First-principles data

Crystal	Space group	System	Functional	Remark	Result
TaAl3 (tantalum trialuminide)	I4/mmm	D0₂₂, (110)[1-11] shear, other stress components relaxed	r2SCAN	-	volumetric strain at a shear strain of 1.4% 0.0 %; volumetric strain at a shear strain of 3.5% 0.1 %; volumetric strain at a shear strain of 7% 0.3 %; volumetric strain at a shear strain of 10.5% 0.7 %; volumetric strain at a shear strain of 14% 1.2 %; volumetric strain at a shear strain of 17.5% 1.9 %
PtAl2	Fm-3m	fluorite-type structure, under a constant hydrostatic tension of 2 GPa, in tension along [100], other stresses relaxed, stress and strain counted from the hydrostatic state	r2SCAN	past the first instability in r2SCAN	ΔV/V0 at 25% tensile strain 5.5 %; ΔV/V0 at 27.5% tensile strain 6.4 %; ΔV/V0 at 30% tensile strain 7.3 %; ΔV/V0 at 32.5% tensile strain 8.4 %; ΔV/V0 at 35% tensile strain 9.8 %; ΔV/V0 at 37.5% tensile strain 11.0 %
SrF2 (strontium fluoride)	Fm-3m	cubic fluorite phase, [110] tensile loading, zero lateral and shear stresses	r2SCAN	past the first instability in r2SCAN	ΔV/V0 at 30% tensile strain 19.5 %; ΔV/V0 at 32.5% tensile strain 21.7 %
Ti2AlC	P6_3/mmc	MAX phase, (0001)[2-1-10] shear, other stresses relaxed	r2SCAN	-	volumetric strain at a shear strain of 15.8% 1.7 %; volumetric strain at a shear strain of 17.5% 1.9 %
RuSi (ruthenium monosilicide)	Pm-3m	constant hydrostatic P = −2 GPa, tension ∥ [111], other σij relaxed, σ and ε referenced to the state under P alone	r2SCAN	past the first instability in r2SCAN	ΔV/V0 at 7.5% tensile strain 2.7 %; ΔV/V0 at 10% tensile strain 3.8 %; ΔV/V0 at 12.5% tensile strain 4.9 %; ΔV/V0 at 15% tensile strain 6.0 %; ΔV/V0 at 17.5% tensile strain 7.0 %; ΔV/V0 at 20% tensile strain 8.0 %
SiC (silicon carbide)	P6_3mc	6H, uniaxial tensile stress along [2-1-10]	r2SCAN	-	ΔV/V0 at 1% tensile strain 0.7 %; ΔV/V0 at 2.5% tensile strain 1.8 %; ΔV/V0 at 5% tensile strain 3.5 %; ΔV/V0 at 7.5% tensile strain 5.2 %; ΔV/V0 at 10% tensile strain 6.8 %; ΔV/V0 at 12.5% tensile strain 8.4 %
InP (indium phosphide)	F-43m	ordered alloy with N substituting for 1 of 8 P atoms, F-43m In8P7N cell, zero net charge, (111)[11-2] shear deformation with all other strains free to relax	r2SCAN	-	volumetric strain at a shear strain of 21% -1.7 %; volumetric strain at a shear strain of 24.5% -2.4 %; volumetric strain at a shear strain of 28% -3.1 %; volumetric strain at a shear strain of 31.5% -4.0 %; volumetric strain at a shear strain of 33.2% -4.6 %; volumetric strain at a shear strain of 35% -5.5 %
Ru (ruthenium)	Fm-3m	shear plane (001), shear direction [100], remaining stresses zero	r2SCAN	past the first instability in r2SCAN	volumetric strain at a shear strain of 7% 0.5 %; volumetric strain at a shear strain of 10.5% 1.0 %; volumetric strain at a shear strain of 14% 1.7 %; volumetric strain at a shear strain of 17.5% 2.7 %; volumetric strain at a shear strain of 21% 3.6 %; volumetric strain at a shear strain of 21.9% 3.9 %
Ge	Fd-3m	ordered alloy with Mg on 1 of 16 Ge sites, neutral Ge15Mg cell of symmetry F-43m, in tension along [111], other stresses relaxed	r2SCAN	-	ΔV/V0 at 15% tensile strain 9.1 %; ΔV/V0 at 17.5% tensile strain 11.0 %; ΔV/V0 at 20% tensile strain 12.8 %
AlN (aluminum nitride)	P6_3mc	ordered alloy with Sb substituting for 1 of 8 N atoms, wurtzite, charge-neutral Al8N7Sb supercell, space group P3m1, (10-10)[-12-10] shear, other stress components relaxed	r2SCAN	-	volumetric strain at a shear strain of 1.4% 0.0 %; volumetric strain at a shear strain of 3.5% 0.0 %; volumetric strain at a shear strain of 7% -0.1 %; volumetric strain at a shear strain of 10.5% -0.2 %; volumetric strain at a shear strain of 14% -0.5 %; volumetric strain at a shear strain of 17.5% -0.8 %
MgF2	P42/mnm	rutile-type structure, in tension along [110], other stresses relaxed	r2SCAN	-	ΔV/V0 at 1% tensile strain 0.7 %; ΔV/V0 at 2.5% tensile strain 1.8 %; ΔV/V0 at 5% tensile strain 3.6 %; ΔV/V0 at 7.5% tensile strain 5.6 %
AlAs (aluminum arsenide)	F-43m	constant hydrostatic P = −2 GPa, tension ∥ [100], other σij relaxed, σ and ε referenced to the state under P alone	r2SCAN	-	ΔV/V0 at 15% tensile strain 7.8 %; ΔV/V0 at 17.5% tensile strain 9.5 %; ΔV/V0 at 20% tensile strain 11.4 %; ΔV/V0 at 22.5% tensile strain 13.4 %; ΔV/V0 at 25% tensile strain 15.6 %; ΔV/V0 at 27.5% tensile strain 17.7 %
Cu (copper)	Fm-3m	ordered alloy with Sc substituting for 1 of 16 Cu atoms, charge-neutral Cu15Sc supercell (Im-3m) under uniaxial tensile stress along [110]	r2SCAN	-	ΔV/V0 at 1% tensile strain 0.3 %; ΔV/V0 at 2.5% tensile strain 0.6 %; ΔV/V0 at 3.8% tensile strain 0.9 %; ΔV/V0 at 4.4% tensile strain 1.0 %; ΔV/V0 at 5% tensile strain 1.1 %; ΔV/V0 at 6.2% tensile strain 1.2 %
GeTe (germanium telluride)	R3m	polar rhombohedral structure, in compression along [0001], other stresses relaxed	r2SCAN	past the first instability in r2SCAN	(V − V0)/V0 at 20% strain in compression -10.2 %; (V − V0)/V0 at 22% strain in compression -10.8 %; (V − V0)/V0 at 24% strain in compression -11.6 %; (V − V0)/V0 at 26% strain in compression -12.5 %; (V − V0)/V0 at 28% strain in compression -13.2 %; (V − V0)/V0 at 30% strain in compression -14.0 %
BN	P63/mmc	layered hexagonal structure, in shear on (10-10) along [-12-10], other stresses relaxed	r2SCAN+rVV10	-	volumetric strain at a shear strain of 1.4% 0.0 %
Ga2O3	C2/m	β-gallia-type structure, axes b < c < a, β = 104°, in uniaxial strain normal to (010), lateral lattice held	r2SCAN	past the first instability in r2SCAN	ΔV/V0 at 9% tensile strain 9.0 %; ΔV/V0 at 12% tensile strain 12.0 %; ΔV/V0 at 15% tensile strain 15.0 %; ΔV/V0 at 18% tensile strain 18.0 %; ΔV/V0 at 21% tensile strain 21.0 %; ΔV/V0 at 24% tensile strain 24.0 %
ZrB2	P6/mmm	AlB2-type structure, in tension along [0001], other stresses relaxed	r2SCAN	-	ΔV/V0 at 1% tensile strain 0.6 %; ΔV/V0 at 2.5% tensile strain 1.6 %; ΔV/V0 at 5% tensile strain 3.2 %; ΔV/V0 at 7.5% tensile strain 4.9 %; ΔV/V0 at 10% tensile strain 6.6 %; ΔV/V0 at 12.5% tensile strain 8.4 %